DFT results

We ran PBEsol on HSE06 geometries on interstitial O in monoclinic HfO2 (space group P21/c) (charge -1, spin 1/2, about C1 symmetry, nucleus: O with 3 Hf at 2.05 to 2.10 Å, 4.44 Å from the atom with the most spin) (remark: this charge is never the stable one) and found that its isotropic hyperfine interaction with the oxygen-17 nucleus is -4.73 MHz, its ¹⁷O axial hyperfine parameter b with A∥ = a + 2b is -4.27 MHz, its ¹⁷O CQ is -0.61 MHz and its integrated spin magnetization in the atom's Voronoi volume is 0.026 electrons.
We ran r²SCAN on HSE06 geometries on the As_{Si}-As_{Si} associate in α-quartz O₂Si (space group P3₂21, trigonal) (charge +1, spin 1/2, about C1 symmetry, nucleus: O with 2 As at 1.68 to 2.00 Å, 2.0 Å from the atom with the most spin) (remark: this charge is never the stable one; in a test radical the isotropic part was over 25% off the all-electron value) and found that its isotropic hyperfine interaction with the oxygen-17 nucleus is -155 MHz and its ¹⁷O axial hyperfine parameter b with A∥ = a + 2b is -42.8 MHz.